Calculated properties

[TPSS] hcp scandium [P63/mmc], +1.5% (10-10) biaxial strain: density of states within about 0.2 eV of the Fermi level = 2.086 states/eV per atom, mean Fermi velocity = 2.198 10⁵ m/s
[WC] N3 Nb2 V1 [Immm]: density of states within about 0.2 eV of the Fermi level = 0.591 states/eV per atom, spin polarisation near the Fermi level = 18.24 %, largest spin moment on one atom = 0.844 μB